{"compound": "the gas-phase dissociation AlH(NEtMe2) → AlH + NEtMe2", "method": "B2GP-PLYP-D3(BJ)//ωB97X-D3(BJ)", "remark": "not checked against measurements", "dissociation energy at 0 K [eV]": 0.74}
{"compound": "interstitial H in loosely packed, low-density amorphous InGaZnO4 (4.75 g/cm³)", "system": "168-atom sample no. 6", "method": "HSE06 (relaxed in HSE06) + transition-state theory with r2SCAN prefactors", "remark": "a learned potential made the glass; the activation energy is too high, to judge by measurements", "activation energy of the defect's diffusivity at charge +1, 100 to 400 °C [eV]": 1.42, "log10 of the pre-exponential factor of the diffusion coefficient in cm²/s, q = +1, from 100 to 400 °C": -1.6}
{"compound": "tetragonal (P42/nmc) ZrO2 with Si on 6.25% of the cation sites, with the dopants filling adjacent cation planes in turn, normal to the polar phase's c axis", "system": "stress-free, Zr30Si2O64 cell", "method": "HSE06 on r2SCAN+rVV10 geometries", "remark": "not checked against measurements", "calculated electronic band gap (counting any defect levels) [eV]": 5.81}
{"compound": "N on O's site in amorphous In-Ga oxide (In:Ga = 1:2)", "system": "at an O site originally bonded to Ga at 1.94 Å, Ga at 1.97 Å, In at 2.19 Å", "method": "HSE06", "remark": "a learned potential made the glass; not checked against measurements, and a related check on crystals missed; one site in one model", "(+1/-1) transition level above the valence band [eV]": 1.98}